DFT results

compound & space group & system & method & remark & result \\
\hline
Be3Fe & P4/mmm & -0.8% [110] uniaxial strain & PBEsol & not the ground state & DOS near EF (about ±0.4 eV) 0.519 states/eV per atom; maximum zone-centre vibrational frequency of the computational cell 612.5 1/cm; maximum site-projected spin moment 0.975 Bohr magnetons; strain-induced change in total energy 0.409 meV atom⁻¹; uniaxial stress (+ tensile, − compressive) -2.314 GPa \\
PtZrVS6 & P3m1 & in the HfZrPtS6 lattice & rVV10 & - & avg. NN distance rNN 2.499 Å; V-site bond length averaged over the 6 nearest neighbours 2.473 Å \\